DFT results

DFT (r2SCAN) predicts that ScMn₅Ga₇ (Imm2, orthorhombic) has an electrons per atom (filled shells, Sc 3d) of 1.9, a band centre from the Fermi level (filled shells, Sc 3d) of -2.10 eV, an electrons per atom (filled shells, Mn 3d) of 5.7, a band centre from the Fermi level (filled shells, Mn 3d) of -2.89 eV, an electrons per atom (filled shells, Ga 4s) of 1.2 and a band centre from the Fermi level (filled shells, Ga 4s) of -6.77 eV.
DFT (r2SCAN) gives Rb₂Sr₂TeO₆ (C2/m, monoclinic) an electrons per atom (filled shells, O 2p) of 5.2 and a band centre from the valence band top (filled shells, O 2p) of -1.50 eV.
r2SCAN+rVV10 gives Cs₆TaP₄ (P6₃mc, hexagonal) an electrons per atom (filled shells, Cs 5p) of 5.9, a band centre from the Fermi level (filled shells, Cs 5p) of -9.43 eV, an electrons per atom (filled shells, Ta 5d) of 3.8, an electrons per atom (filled shells, P 3p) of 4.3 and a band centre from the Fermi level (filled shells, P 3p) of -1.14 eV.
DFT (r2SCAN) predicts that La₂PdPt₄Zn₃ (P4̄m2, tetragonal) has an electrons per atom (filled shells, Pt 5d) of 9.1, a band centre from the Fermi level (filled shells, Pt 5d) of -3.27 eV, an electrons per atom (filled shells, Zn 3d) of 9.9 and a band centre from the Fermi level (filled shells, Zn 3d) of -7.32 eV.
DFT (r2SCAN) gives ZnScF5 (C2/c) an electrons per atom (filled shells, Zn 3d) of 9.9, a band centre from the valence band top (filled shells, Zn 3d) of -2.67 eV, an electrons per atom (filled shells, Sc 3d) of 1.0, a band centre from the valence band top (filled shells, Sc 3d) of -2.92 eV, an electrons per atom (filled shells, F 2p) of 5.7 and a band centre from the valence band top (filled shells, F 2p) of -2.20 eV.
DFT (r2SCAN) predicts that Mg₅Pd₆Si (Cmmm, orthorhombic) has an electrons per atom (filled shells, Pd 4d) of 9.6, a band centre from the Fermi level (filled shells, Pd 4d) of -3.45 eV, an electrons per atom (filled shells, Si 3p) of 3.2 and a band centre from the Fermi level (filled shells, Si 3p) of -4.02 eV.
r2SCAN+rVV10 gives ordered La₃SnTe₀.₅Se₁.₅ (C2/m, monoclinic) an electrons per atom (filled shells, Se 4p) of 4.5 and a band centre from the Fermi level (filled shells, Se 4p) of -4.12 eV.
DFT (r2SCAN) predicts that K₂C₂O₄ (Pbam, orthorhombic) has an electrons per atom (filled shells, K 3p) of 6.0, a band centre from the valence band top (filled shells, K 3p) of -11.82 eV, an electrons per atom (filled shells, C 2p) of 1.9, a band centre from the valence band top (filled shells, C 2p) of -6.19 eV, an electrons per atom (filled shells, O 2p) of 4.8 and a band centre from the valence band top (filled shells, O 2p) of -3.00 eV.
DFT (r2SCAN) gives Li₆UTi₂N₆ (P3̄1m, trigonal) an electrons per atom (filled shells, N 2p) of 4.3 and a band centre from the Fermi level (filled shells, N 2p) of -4.04 eV.
DFT (r2SCAN) gives LaPtAl₂Si (I4mm, tetragonal) an electrons per atom (filled shells, Al 3p) of 2.0, a band centre from the Fermi level (filled shells, Al 3p) of -3.68 eV, an electrons per atom (filled shells, Si 3p) of 2.9 and a band centre from the Fermi level (filled shells, Si 3p) of -3.18 eV.
DFT (r2SCAN) gives Sc4AuSnN (Cmcm) an electrons per atom (filled shells, Sn 5p) of 3.5, a band centre from the Fermi level (filled shells, Sn 5p) of -2.14 eV, an electrons per atom (filled shells, N 2p) of 4.2 and a band centre from the Fermi level (filled shells, N 2p) of -4.15 eV.
DFT (r2SCAN) gives ordered IrGa₀.₅Al₀.₅ (Fm3̄m, cubic) an electrons per atom (filled shells, Al 3p) of 2.1 and a band centre from the Fermi level (filled shells, Al 3p) of -5.89 eV.